Simulation summary

BaMg2S3 [Immm] | DFT-HSE06 | calculated direct band gap: 3.34 eV
BaSn2Cl6 [C2/m] | r2SCAN+rVV10 | calculated direct band gap: 3.48 eV
MgGa2S4 [I-4] | DFT-HSE06 | calculated direct band gap: 3.97 eV
half-Heusler TiPtSn [F-43m] | DFT-HSE06 | calculated direct band gap: 2.21 eV | volumetric mass density: 10.24 g/cm3 | decomposition energy (negative if stable): -257 meV atom⁻¹